First-principles data

Q: What does DFT (r2SCAN) give for Rb₂KHg₃F₁₂ (P1̄)?
A: The valence band effective density of states N_v at room temperature is 7.3e+20 per cm³, the energy separation to the next valence band of the same spin is 0.51 eV and the depth of the opposite-spin valence-band top below the VBM is 0.26 eV.

Task: estimate the r2SCAN with HSE06 band edges result for interstitial O in BaCa(CO₃)₂ (barium calcium carbonate) (P2₁/m) (remark: further charges may be stable).
Answer: (2-/0) CTL above the VBM 2.39 eV and (2-/0) CTL below the CBM 4.34 eV

Q: What does LAK give for BaLa₂In₂Se₇ (Pbam)?
A: The calculated minimum vertical gap between the valence and conduction bands is 1.56 eV.

Q: What does DFT (r2SCAN) give for YGaIrO₆ (P3̄1c)?
A: The magnetic moment per atom is 0.00 μB/atom.

Task: estimate the HSE06 + SOC result for the junction between In₀.₁₈₇₅Al₀.₈₁₂₅N and In₀.₁₂₅Ga₀.₈₇₅N, coherently strained to (0001)-oriented GaN (remark: this method failed a lab check: barrier for holes).
Answer: VBM of In₀.₁₈₇₅Al₀.₈₁₂₅N relative to In₀.₁₂₅Ga₀.₈₇₅N -0.521 eV

Q: What does r2SCAN+U give for CoRhTaO₆ (P4₂nm)?
A: The nearest-neighbour bond length d(Co–O) is 1.88 Å, the nearest-neighbour bond length d(Ta–O) is 1.93 Å and the nearest-neighbour bond length d(Rh–O) is 1.97 Å.

Q: What does r2SCAN+rVV10 give for Rb₂HgUCl₆ (P2₁/m)?
A: The magnitude of m_s(U) with SOC is 1.75 Bohr magnetons and the total spin moment M_spin with spin–orbit coupling (SOC) is 1.89 μB per formula unit.

Q: What does r2SCAN+rVV10 give for C₁₂H₁₂CoN₄O₄ (C2/c)?
A: The mean Bader effective charge Q_B of Co is 1.40 e, the mean Bader effective charge Q_B of O is -1.25 e and the mean Bader effective charge Q_B of N is -1.33 e.

Task: estimate the DFT (r2SCAN) result for LaIr₃Ge₂ (P6/mmm).
Answer: EFG tensor eigenvalue V_zz for Ir -9.03 ×10²¹ V/m² and electric field gradient asymmetry η at the iridium nucleus 0.89

Q: What does r2SCAN+rVV10 give for an I4₁/amd MoB (001)/P6̄2m Pd₂Ge (101̄0) junction?
A: The work of interfacial separation is 3.16 J/m2, the shortest interfacial contact distance is 2.07 Å and the contact potential difference V_CPD is -0.06 eV.

Task: estimate the r2SCAN+U result for Eu₂ZnVO₂Se₂ (P3m1).
Answer: antiferromagnetic transition temperature 168 K, mean-field estimate of the ordering temperature 415 K, Weiss constant θ 44 K and bandwidth of spin-wave excitations 139 meV

Q: What does r2SCAN+U+rVV10 shifted to the HSE06 gap give for Zn2MnBr8 (C2/m)?
A: The RI at 589 nm is 1.10.

Task: estimate the hybrid DFT (HSE06) result for F at the N position in melt-quenched amorphous N₄₀O₂₀Si₄₀ (mean over sites, Fermi level at the valence band's top, against F2 molecules and N2 molecules) (remark: this method failed its lab check in oxides; a learned potential made the glass; a lower structure may be missing; the carrier often lies away from the defect).
Answer: formation energy in charge state 0 -0.48 eV

Q: What does r2SCAN + SOC give for LaFeC2 (Cc)?
A: The orbital magnetic moment of iron with spins along [1 0 −0.18] is 0.038 Bohr magnetons.

Task: estimate the DFT (r2SCAN) result for Ag2AuSnS4 (I-42m).
Answer: EFG tensor eigenvalue V_zz for Au 6.99 ×10²¹ V/m², electric field gradient asymmetry η at the gold nucleus 0.00, magnitude of the Au quadrupole coupling constant 92.5 MHz and highest pure quadrupole resonance frequency of gold 46.2 MHz

Task: estimate the HSE06 with a spin-orbit shift result for the BiTeI/Mo₀.₇₅W₀.₂₅S₂ vdW heterojunction.
Answer: calculated E_g(Mo₀.₇₅W₀.₂₅S₂) 2.064 eV and calculated E_g(BiTeI) 0.974 eV

Task: estimate the r2SCAN with HSE06 band edges result for interstitial Sr in SrCaF4 (R-3m) (remark: further charges may be stable).
Answer: (+/2+) CTL below the CBM 0.98 eV and (0/+) CTL below the CBM 0.81 eV

Task: estimate the DFT (r2SCAN) result for the 193Ir Mössbauer spectrum of Ta₈Ir (I4/mmm).
Answer: nuclear quadrupole splitting of Ir 4.42 mm/s, EFG tensor eigenvalue V_zz for Ir 28.7 ×10²¹ V/m² and electric field gradient asymmetry η at the iridium nucleus 0.00

Q: What does r2SCAN with HSE06 band edges give for a La-on-Ba antisite defect in Ba₂LaNbO₆ (C2/m) (in the growth that favours it most) (remark: further charges may be stable)?
A: The midgap formation energy is -0.75 eV.

Task: estimate the DFT (r2SCAN) result for La₃Zn₂ (I4/mmm).
Answer: electric field gradient asymmetry η at the zinc nucleus 0.00

Task: estimate the DFT (r2SCAN) result for Zr₂Co₃Pt (R3̄m).
Answer: EFG tensor eigenvalue V_zz for Zr 0.47 ×10²¹ V/m², magnitude of the Zr quadrupole coupling constant 2.00 MHz and highest pure quadrupole resonance frequency of zirconium 0.600 MHz

Task: estimate the DFT (r2SCAN) result for SrAg2AsS4 (I222).
Answer: magnetic moment per atom 0.00 μB/atom

Q: What does r2SCAN + SOC give for La₄As₂O₄S₅ (P1)?
A: The thermopower S (undoped, T = 900 K) is -128 uV/K.

Q: What does DFT (r2SCAN) give for Au₂HfAl (P6₃/mmc)?
A: The EFG tensor eigenvalue V_zz for Au is 1.16 ×10²¹ V/m², the electric field gradient asymmetry η at the gold nucleus is 0.00, the magnitude of the Au quadrupole coupling constant is 15.4 MHz, the highest pure quadrupole resonance frequency of gold is 7.70 MHz and the EFG tensor eigenvalue V_zz for Hf is -11.2 ×10²¹ V/m².